DFT results

Compound	Symmetry	Case	Method	Result
TaMnIr₂	P4/mmm	UUD spin structure	DFT (LDA)	magnetic moment 0.14 μB/atom
Ti8SiC3	R-3m	+2.4% biaxial strain in the (10-10) plane	DFT-r2SCAN	lattice constant c 16.52 Å; density 4.026 g/cm³; mean distance to the nearest neighbour 2.134 Å; shortest distance from C to its first shell of neighbours 2.090 Å; longest distance from C to its first shell of neighbours 2.175 Å; strain normal to the (10-10) plane -1.292 %